compound	symmetry	system	functional	lattice thermal conductivity (a) [W/(m K)]	lattice thermal conductivity (b) [W/(m K)]	lattice thermal conductivity (c) [W/(m K)]
tetragonal CaS5Sr4	No. 139	temp. 600 K	r2SCAN+rVV10	4.6	4.6	3.4
rhombohedral FNSr2	No. 166	temp. 300 K	DFT (r2SCAN)	3.1	3.1	1.2